First-principles data

We ran r²SCAN on Ge on Ga's site next to Mg on Ga's site in wurtzite GaN in P63mc (charge 0, C1 symmetry, local vibrational mode: the 2nd highest of 4, in a phonon gap) (remark: its lab check passed, but had no case like this) and found that its Δω_harm (²⁴Mg → ²⁶Mg at the defect Mg) is -5.9 1/cm. When the band of the N-C stretch of CH2 bonded to C and N (mixed with the N-C stretch of CH3 bonded to N; 3 modes per cell) at the reacting site after the step Si-H* + Hf(NEtMe)4 → Si-Hf(NEtMe)3* + HNEtMe on Si(111) slab with a single H atom adsorbed on every top-layer atom (A_cell = 1.2 nm²) is calculated with GGA-PBEsol (remark: the product may have lower forms), the average length of the stretching bonds is 1.450 Å.